Relaxed structures from a DFT study of HCl adsorbed on Si-terminated NbSi2(10-12) precovered with 13.7 O per nm²

They can include metastable forms and reference structures, such as a clean host or a free molecule. Learned potentials proposed many of the starting structures, and made any amorphous part.

A slab (ClHNb27O21Si60), relaxed in rev-vdW-DF2 with the first 45 atoms held:
110
Lattice="14.3393 0 0 -4.658 10.7008 0 0 0 25" pbc="T T F"
Si 10.837 1.617 6
Si 6.56 2.243 6.037
Si -0.275 5.184 6
Si 9.787 5.81 6.037
Si 2.952 8.751 6
Si -1.325 9.377 6.037
Si 13.782 0.504 6.487
Si 2.67 4.071 6.487
Si 5.897 7.638 6.487
Nb 8.364 0.541 6.881
Si 4.105 1.081 6.863
Nb 11.592 4.108 6.881
Si 7.332 4.648 6.863
Nb 0.479 7.674 6.881
Si 10.559 8.215 6.863
Nb 0.284 2.986 7.313
Nb 3.511 6.553 7.313
Nb 6.738 10.12 7.313
Nb 1.702 0.082 7.744
Nb 4.929 3.648 7.744
Nb 8.156 7.215 7.744
Si 9.119 3.031 7.763
Si -1.993 6.598 7.763
Si 1.234 10.165 7.763
Si 12.238 1.901 8.138
Si 1.126 5.468 8.138
Si 4.353 9.035 8.138
Si 6.803 2.023 8.588
Si 2.526 2.649 8.626
Si 10.03 5.59 8.588
Si 5.753 6.216 8.626
Si -1.082 9.157 8.588
Si 8.981 9.783 8.626
Si 9.748 0.911 9.076
Si -1.364 4.478 9.076
Si 1.863 8.045 9.076
Nb 4.331 0.947 9.47
Si 0.071 1.487 9.451
Nb 7.558 4.514 9.47
Si 3.298 5.054 9.451
Nb 10.785 8.081 9.47
Si 6.525 8.621 9.451
Nb 10.589 3.393 9.901
Nb -0.523 6.96 9.901
Nb 2.704 10.526 9.901
Nb 11.966 0.46 10.325
Si 5.036 3.421 10.297
Nb 0.863 4.052 10.304
Si 8.324 7.004 10.298
Si -2.831 10.578 10.304
Nb 4.108 7.648 10.46
Si 8.248 2.307 10.692
Si 11.49 5.851 10.695
Si 0.352 9.431 10.677
Si 6.028 6.027 11.149
Si 12.83 3 11.242
Si 1.685 6.523 11.201
Si 9.207 9.594 11.244
Si 2.708 2.458 11.258
Si 4.957 10.213 11.344
Si 5.721 1.298 11.56
Si 8.959 4.795 11.647
Si -2.111 8.354 11.638
Nb 0.3 1.29 12.027
Si 10.512 1.962 12.009
Nb 6.856 8.455 12.022
Nb 3.525 4.834 12.06
Si -0.788 5.47 12.051
Si 2.392 9.194 12.144
Nb 6.537 3.774 12.328
Nb 9.892 7.294 12.347
Nb 3.309 0.183 12.38
Nb 7.894 1.096 12.935
Nb 11.154 4.5 12.92
Nb 0.093 8.02 12.877
Si 4.286 7.516 13.155
O 1.553 0.104 13.419
O 8.142 7.37 13.39
O 4.805 3.701 13.471
Si 7.065 6.104 13.604
O 0.354 2.803 13.766
Si 1.648 6.285 13.829
O 5.8 7.162 13.807
O -0.078 9.924 13.831
Si 5.13 10.221 13.797
Si 12.829 0.345 13.925
Si 12.991 3.008 13.941
Si 1.772 3.726 13.93
O 3.365 6.325 13.898
O 6.767 10.041 13.887
Si 4.097 2.26 13.987
O 11.029 6.329 14.004
Si -3.972 9.466 13.974
O 7.524 2.818 14.068
Si 8.539 4.077 14.272
Si -2.271 7.538 14.3
Si 5.859 0.141 14.39
O 4.333 8.823 14.474
O 9.081 0.716 14.601
O 10.062 3.916 14.647
O -0.758 7.332 14.705
O 12.491 1.693 14.832
O 2.76 2.751 14.829
O 1.279 5.03 14.849
O 9.111 10.049 14.846
O 7.703 5.337 14.943
O 5.117 1.483 15.036
H 3.51 9.089 14.998
O -2.964 8.768 15.101
Cl 1.91 9.74 16.061

A slab (ClHNb27O21Si60), relaxed in rev-vdW-DF2 with the first 45 atoms held:
110
Lattice="14.3393 0 0 -4.658 10.7008 0 0 0 25" pbc="T T F"
Si 10.837 1.617 6
Si 6.56 2.243 6.037
Si -0.275 5.184 6
Si 9.787 5.81 6.037
Si 2.952 8.751 6
Si -1.325 9.377 6.037
Si 13.782 0.504 6.487
Si 2.67 4.071 6.487
Si 5.897 7.638 6.487
Nb 8.364 0.541 6.881
Si 4.105 1.081 6.863
Nb 11.592 4.108 6.881
Si 7.332 4.648 6.863
Nb 0.479 7.674 6.881
Si 10.559 8.215 6.863
Nb 0.284 2.986 7.313
Nb 3.511 6.553 7.313
Nb 6.738 10.12 7.313
Nb 1.702 0.082 7.744
Nb 4.929 3.648 7.744
Nb 8.156 7.215 7.744
Si 9.119 3.031 7.763
Si -1.993 6.598 7.763
Si 1.234 10.165 7.763
Si 12.238 1.901 8.138
Si 1.126 5.468 8.138
Si 4.353 9.035 8.138
Si 6.803 2.023 8.588
Si 2.526 2.649 8.626
Si 10.03 5.59 8.588
Si 5.753 6.216 8.626
Si -1.082 9.157 8.588
Si 8.981 9.783 8.626
Si 9.748 0.911 9.076
Si -1.364 4.478 9.076
Si 1.863 8.045 9.076
Nb 4.331 0.947 9.47
Si 0.071 1.487 9.451
Nb 7.558 4.514 9.47
Si 3.298 5.054 9.451
Nb 10.785 8.081 9.47
Si 6.525 8.621 9.451
Nb 10.589 3.393 9.901
Nb -0.523 6.96 9.901
Nb 2.704 10.526 9.901
Nb 11.973 0.496 10.341
Si 5.032 3.425 10.296
Nb 0.862 4.056 10.348
Si 8.319 6.995 10.304
Si -2.812 10.569 10.311
Nb 4.112 7.629 10.458
Si 8.244 2.327 10.697
Si 11.489 5.843 10.709
Si 0.321 9.437 10.667
Si 6.029 6.008 11.173
Si 9.181 9.58 11.213
Si 2.736 2.458 11.252
Si 1.664 6.534 11.258
Si 4.951 10.199 11.262
Si 12.799 2.987 11.355
Si 5.737 1.293 11.534
Si -2.135 8.374 11.592
Si 8.949 4.765 11.655
Nb 0.315 1.251 12.023
Si -0.779 5.584 12.041
Nb 6.837 8.453 12.019
Si 2.392 9.005 11.991
Si 10.277 2.012 12.102
Nb 3.532 4.834 12.063
Nb 6.516 3.74 12.336
Nb 3.357 0.201 12.402
Nb 9.91 7.284 12.363
Nb 0.068 8.101 12.842
Nb 7.844 1.014 12.938
Nb 11.166 4.522 12.992
Si 4.276 7.605 13.291
O 1.584 0.059 13.449
O 8.124 7.346 13.391
O 4.796 3.7 13.496
Si 7.041 6.094 13.611
O 0.404 2.748 13.774
O 6.77 9.982 13.819
Si 5.088 10.27 13.837
Si 12.851 0.223 13.891
Si 13.074 2.837 13.93
Si 1.736 3.803 13.899
O 3.273 6.397 13.911
O 5.759 7.08 13.869
Si -3.953 9.394 13.867
Si 4.018 2.297 14.04
O 11.002 6.393 14.021
O -0.212 9.933 13.995
O 7.559 2.757 14.065
Si 1.57 6.517 14.05
Si -2.002 7.35 14.078
Si 8.499 4.069 14.257
O 4.301 8.907 14.347
O 6.95 0.09 14.47
O -1.746 4.249 14.496
O 10.008 3.949 14.674
O 12.503 1.562 14.806
O 1.197 5.098 14.797
O 9.16 9.933 14.819
O 2.711 2.887 14.859
O 7.624 5.291 14.946
Si 5.457 0.032 15.047
O -2.79 8.679 15.067
O 4.886 1.549 15.233
H -2.149 9.292 15.495
Cl 0.672 9.726 16.823

A slab (ClHNb27O21Si60), relaxed in rev-vdW-DF2 with the first 45 atoms held:
110
Lattice="14.3393 0 0 -4.658 10.7008 0 0 0 25" pbc="T T F"
Si 10.837 1.617 6
Si 6.56 2.243 6.037
Si -0.275 5.184 6
Si 9.787 5.81 6.037
Si 2.952 8.751 6
Si -1.325 9.377 6.037
Si 13.782 0.504 6.487
Si 2.67 4.071 6.487
Si 5.897 7.638 6.487
Nb 8.364 0.541 6.881
Si 4.105 1.081 6.863
Nb 11.592 4.108 6.881
Si 7.332 4.648 6.863
Nb 0.479 7.674 6.881
Si 10.559 8.215 6.863
Nb 0.284 2.986 7.313
Nb 3.511 6.553 7.313
Nb 6.738 10.12 7.313
Nb 1.702 0.082 7.744
Nb 4.929 3.648 7.744
Nb 8.156 7.215 7.744
Si 9.119 3.031 7.763
Si -1.993 6.598 7.763
Si 1.234 10.165 7.763
Si 12.238 1.901 8.138
Si 1.126 5.468 8.138
Si 4.353 9.035 8.138
Si 6.803 2.023 8.588
Si 2.526 2.649 8.626
Si 10.03 5.59 8.588
Si 5.753 6.216 8.626
Si -1.082 9.157 8.588
Si 8.981 9.783 8.626
Si 9.748 0.911 9.076
Si -1.364 4.478 9.076
Si 1.863 8.045 9.076
Nb 4.331 0.947 9.47
Si 0.071 1.487 9.451
Nb 7.558 4.514 9.47
Si 3.298 5.054 9.451
Nb 10.785 8.081 9.47
Si 6.525 8.621 9.451
Nb 10.589 3.393 9.901
Nb -0.523 6.96 9.901
Nb 2.704 10.526 9.901
Nb 11.971 0.48 10.3
Si 5.1 3.439 10.307
Si 8.282 7.012 10.29
Nb 4.089 7.592 10.306
Si -2.856 10.562 10.308
Nb 0.889 4.096 10.572
Si 8.243 2.288 10.692
Si 11.428 5.875 10.708
Si 0.391 9.454 10.669
Si 2.823 2.462 11.193
Si 5.996 6.012 11.226
Si 4.951 10.101 11.237
Si 12.748 2.899 11.278
Si 9.169 9.611 11.273
Si 1.735 6.66 11.35
Si 8.92 4.787 11.585
Si -2.099 8.377 11.559
Si 5.74 1.226 11.661
Nb 3.659 4.955 11.977
Nb 6.77 8.399 12.038
Si 2.563 9.082 12
Nb 0.302 1.261 12.082
Si 10.284 1.948 12.067
Si -0.918 5.439 12.116
Nb 3.333 0.186 12.32
Nb 6.628 3.719 12.39
Nb 9.76 7.327 12.361
Nb 11.077 4.394 12.82
Nb 7.948 0.893 12.907
Nb 0.169 8.327 12.941
Si 1.186 3.832 13.394
O 4.791 3.845 13.411
O 8.01 7.167 13.404
O 1.598 0.128 13.479
O -0.923 6.57 13.613
Si 3.857 2.49 13.703
O 3.622 6.474 13.823
Si -2.421 7.313 13.796
O 6.861 9.904 13.764
O -0.024 2.799 13.938
Si 1.966 6.612 13.872
Si 5.149 10.067 13.88
Si 12.91 0.166 13.952
O 7.83 2.758 13.96
Si 12.62 2.863 14.049
Si 7.213 5.805 14.025
O 10.787 6.165 14.014
Si 5.036 7.444 13.959
Si -3.804 9.42 14.002
O -0.209 10.003 14.026
O 2.423 3.048 14.198
Si 9.033 3.86 14.247
Si 5.502 0.534 14.26
O 1.281 5.208 14.331
O 1.33 7.884 14.608
O 7 0.312 14.702
O 12.324 1.444 14.849
O 4.66 8.796 14.845
O 5.967 6.44 14.89
O -2.618 8.557 14.862
O 9.25 9.918 14.905
O 4.685 1.765 14.956
O 8.291 5.091 15.09
H 9.714 5.722 16.505
Cl 10.759 5.617 17.274

A slab (Nb27O21Si60), relaxed in rev-vdW-DF2 with the first 45 atoms held:
108
Lattice="14.3393 0 0 -4.658 10.7008 0 0 0 25" pbc="T T F"
Si 10.837 1.617 6
Si 6.56 2.243 6.037
Si -0.275 5.184 6
Si 9.787 5.81 6.037
Si 2.952 8.751 6
Si -1.325 9.377 6.037
Si 13.782 0.504 6.487
Si 2.67 4.071 6.487
Si 5.897 7.638 6.487
Nb 8.364 0.541 6.881
Si 4.105 1.081 6.863
Nb 11.592 4.108 6.881
Si 7.332 4.648 6.863
Nb 0.479 7.674 6.881
Si 10.559 8.215 6.863
Nb 0.284 2.986 7.313
Nb 3.511 6.553 7.313
Nb 6.738 10.12 7.313
Nb 1.702 0.082 7.744
Nb 4.929 3.648 7.744
Nb 8.156 7.215 7.744
Si 9.119 3.031 7.763
Si -1.993 6.598 7.763
Si 1.234 10.165 7.763
Si 12.238 1.901 8.138
Si 1.126 5.468 8.138
Si 4.353 9.035 8.138
Si 6.803 2.023 8.588
Si 2.526 2.649 8.626
Si 10.03 5.59 8.588
Si 5.753 6.216 8.626
Si -1.082 9.157 8.588
Si 8.981 9.783 8.626
Si 9.748 0.911 9.076
Si -1.364 4.478 9.076
Si 1.863 8.045 9.076
Nb 4.331 0.947 9.47
Si 0.071 1.487 9.451
Nb 7.558 4.514 9.47
Si 3.298 5.054 9.451
Nb 10.785 8.081 9.47
Si 6.525 8.621 9.451
Nb 10.589 3.393 9.901
Nb -0.523 6.96 9.901
Nb 2.704 10.526 9.901
Nb 11.971 0.479 10.3
Si 5.1 3.439 10.306
Si 8.283 7.012 10.291
Nb 4.089 7.592 10.307
Si -2.857 10.562 10.308
Nb 0.888 4.096 10.573
Si 8.244 2.288 10.691
Si 11.426 5.875 10.71
Si 0.391 9.454 10.669
Si 2.823 2.462 11.192
Si 5.997 6.012 11.228
Si 4.951 10.102 11.237
Si 12.747 2.898 11.278
Si 1.735 6.661 11.349
Si 9.169 9.61 11.273
Si 8.92 4.789 11.586
Si -2.096 8.379 11.556
Si 5.741 1.226 11.659
Nb 3.658 4.955 11.976
Nb 6.769 8.4 12.037
Si 2.563 9.083 12
Nb 0.302 1.26 12.082
Si 10.285 1.949 12.068
Si -0.919 5.438 12.114
Nb 3.334 0.187 12.32
Nb 6.625 3.718 12.388
Nb 9.758 7.326 12.367
Nb 11.076 4.396 12.828
Nb 7.949 0.895 12.906
Nb 0.17 8.329 12.942
Si 1.189 3.834 13.392
O 4.793 3.844 13.41
O 8.007 7.17 13.404
O 1.599 0.127 13.479
O -0.921 6.571 13.607
Si 3.858 2.49 13.702
O 3.618 6.475 13.821
Si -2.421 7.314 13.786
O 6.863 9.903 13.765
O -0.019 2.797 13.935
Si 1.961 6.613 13.872
Si 5.15 10.068 13.877
Si 12.913 0.163 13.952
O 7.836 2.761 13.951
Si 12.624 2.854 14.032
Si 7.212 5.809 14.03
O 10.797 6.162 14.029
Si 5.03 7.446 13.954
Si -3.802 9.418 14.003
O -0.208 10.005 14.027
O 2.425 3.051 14.199
Si 5.504 0.536 14.256
Si 9.03 3.869 14.265
O 1.278 5.208 14.332
O 1.327 7.884 14.611
O 7.001 0.314 14.703
O 12.328 1.443 14.848
O 4.657 8.799 14.842
O 5.959 6.442 14.886
O -2.611 8.555 14.859
O 9.253 9.918 14.907
O 4.686 1.765 14.955
O 8.272 5.087 15.089
